crystal, symmetry, case, theory, remark, result
AuCu3Zn4, P4/mmm, -, AM05, -, density of states within about 0.2 eV of the Fermi level 0.252 states/eV per atom
MgPd₂Ga, #123, -, r2SCAN+rVV10, -, density of states within about 0.2 eV of the Fermi level 0.377 states/eV per atom
hexagonal hafnium diboride, -, (101̄0) plane strained biaxially by +0.75%, r2SCAN meta-GGA, -, "density of states within about 0.2 eV of the Fermi level 0.091 states/eV per atom; energy relative to the unstrained cell 2.154 meV/atom; mean in-plane stress, positive in tension 4.610 GPa"
SrPdMg, #187, in the SrPdIn lattice, DFT (PBEsol), -, "density of states within about 0.2 eV of the Fermi level 0.431 states/eV per atom; mean Fermi velocity 6.403 10⁵ m/s; Drude plasma energy (mean over directions) 4.667 eV; Drude plasma energy (in the basal plane) 5.048 eV; Drude plasma energy (along c) 3.792 eV; resistivity times mean free path, ρλ (mean over directions) 16.74 10⁻¹⁶ Ω m²"
AlSnS₂, #166, -, optB88-vdW, -, density of states within about 0.2 eV of the Fermi level 0.178 states/eV per atom; mean Fermi velocity 8.494 10⁵ m/s
ZnSiAs2, R3m, -, optB88-vdW, -, density of states within about 0.2 eV of the Fermi level 0.159 states/eV per atom; mean Fermi velocity 4.049 10⁵ m/s
BaMgRh₂N₂, #123, -, AM05, -, density of states within about 0.2 eV of the Fermi level 0.395 states/eV per atom
NbMoS₃Se, #156, -0.75% [112̄0] uniaxial strain, rev-vdW-DF2, -, "density of states within about 0.2 eV of the Fermi level 0.499 states/eV per atom; energy relative to the unstrained cell 0.555 meV/atom; uniaxial stress, positive in tension -1.273 GPa"
CsLiHgF₆, #156, -, DFT-LDA, "doubtful: the average over energy may be far from the value at the Fermi level itself, and can even change the other way", density of states within about 0.2 eV of the Fermi level 0.849 states/eV per atom
La₃CoSn, #221, (111) plane strained biaxially by -1.6%, r2SCAN+rVV10, -, density of states within about 0.2 eV of the Fermi level 0.672 states/eV per atom
LaCuPb, P63mc, -, DFT (PBEsol), -, density of states within about 0.2 eV of the Fermi level 0.195 states/eV per atom
Ba₂MgIn₃, #8, -, rev-vdW-DF2, doubtful: the cell isn't fully relaxed, density of states within about 0.2 eV of the Fermi level 0.528 states/eV per atom
CaIr₂SiP, #107, -, DFT (PBEsol), -, density of states within about 0.2 eV of the Fermi level 0.307 states/eV per atom; shear modulus (Hill average) 101.8 GPa; Young's modulus (Hill average) 253.0 GPa; elastic constant C11 314.5 GPa; elastic constant C12 134.0 GPa; elastic constant C13 86.28 GPa
TiTaPtAl₃, #38, -, vdW-DF3-opt1, -, density of states within about 0.2 eV of the Fermi level 0.467 states/eV per atom
CuY₂S₃, #164, -, r2SCAN meta-GGA, -, "density of states within about 0.2 eV of the Fermi level 0.241 states/eV per atom; Drude plasma energy (mean over directions) 3.353 eV; Drude plasma energy (in the basal plane) 4.039 eV; Drude plasma energy (along c) 1.051 eV; resistivity times mean free path, ρλ (mean over directions) 26.41 10⁻¹⁶ Ω m²; resistivity times mean free path, ρλ (in the basal plane) 18.17 10⁻¹⁶ Ω m²"
HgSnAsSb, #160, -, r2SCAN+D3(BJ), -, density of states within about 0.2 eV of the Fermi level 0.078 states/eV per atom
La2MgZnN, P4/mmm, -, HISS, -, density of states within about 0.2 eV of the Fermi level 0.549 states/eV per atom
ZnZr3, Pmm2, -, r2SCAN meta-GGA, "doubtful: the average over energy may be far from the value at the Fermi level itself, and can even change the other way", density of states within about 0.2 eV of the Fermi level 0.984 states/eV per atom
MgZrSb, P4/nmm, -, rev-vdW-DF2, -, density of states within about 0.2 eV of the Fermi level 0.293 states/eV per atom
Ta₂N (tantalum heminitride), #194, in the Mo₂N lattice, DFT-LDA, -, density of states within about 0.2 eV of the Fermi level 0.436 states/eV per atom
IrNi₄, #87, -, r2SCAN meta-GGA, -, density of states within about 0.2 eV of the Fermi level 1.159 states/eV per atom; spin polarisation near the Fermi level -62.74 %; largest spin moment on one atom 0.805 μB
NiZnAl, #74, -, DFT (PBEsol), -, density of states within about 0.2 eV of the Fermi level 0.363 states/eV per atom; shear modulus (Hill average) 64.10 GPa; Young's modulus (Hill average) 163.2 GPa; Poisson's ratio (Hill average) 0.273; longitudinal speed of sound in a polycrystal 5.988 km/s; transverse speed of sound in a polycrystal 3.346 km/s
MgRuIrGe, #216, -, HSE06 hybrid DFT, -, density of states within about 0.2 eV of the Fermi level 0.208 states/eV per atom; mean Fermi velocity 11.18 10⁵ m/s; shear modulus (Hill average) 112.3 GPa; Young's modulus (Hill average) 287.1 GPa; elastic constant C11 385.0 GPa; elastic constant C12 131.5 GPa
Mo₃S₅Se, #8, -, optB88-vdW, -, density of states within about 0.2 eV of the Fermi level 0.471 states/eV per atom
NiCuAl₂, #123, -, BEEF-vdW, -, density of states within about 0.2 eV of the Fermi level 0.243 states/eV per atom; mean Fermi velocity 9.115 10⁵ m/s; shear modulus (Hill average) 60.53 GPa; Young's modulus (Hill average) 158.2 GPa; elastic constant C11 250.9 GPa; elastic constant C12 38.31 GPa
TiPdNiSi, #216, -, DFT (PBEsol), -, "density of states within about 0.2 eV of the Fermi level 0.638 states/eV per atom; mean Fermi velocity 3.090 10⁵ m/s; Drude plasma energy (mean over directions) 3.605 eV; resistivity times mean free path, ρλ (mean over directions) 12.91 10⁻¹⁶ Ω m²"
IrPtSi, #216, -, r2SCAN meta-GGA, -, density of states within about 0.2 eV of the Fermi level 0.279 states/eV per atom; mean Fermi velocity 11.15 10⁵ m/s; shear modulus (Hill average) 99.50 GPa; Young's modulus (Hill average) 264.7 GPa; elastic constant C11 491.1 GPa; elastic constant C12 144.2 GPa
Sn2TaSe4Te2, C2/m, +1% biaxial strain in the (001) plane, DFT-LDA, -, "density of states within about 0.2 eV of the Fermi level 0.437 states/eV per atom; energy relative to the unstrained cell 1.031 meV/atom; mean in-plane stress, positive in tension 0.598 GPa"
Rh₂Cu, #139, in the Au₂Cu lattice, SCAN, -, density of states within about 0.2 eV of the Fermi level 1.483 states/eV per atom; mean Fermi velocity 2.689 10⁵ m/s
Ba₂HgGe, #225, -, DFT-LDA, -, density of states within about 0.2 eV of the Fermi level 0.156 states/eV per atom; mean Fermi velocity 3.987 10⁵ m/s
Nb3Ni2, I4/mmm, -, DFT (PBEsol), -, density of states within about 0.2 eV of the Fermi level 0.916 states/eV per atom; elastic constant C11 323.0 GPa; elastic constant C12 126.5 GPa; elastic constant C13 150.2 GPa; elastic constant C33 328.1 GPa; elastic constant C44 83.97 GPa
LaAg₄Ga₂, #139, -, r2SCAN+D3(BJ)-ATM+SOC, -, density of states within about 0.2 eV of the Fermi level 0.374 states/eV per atom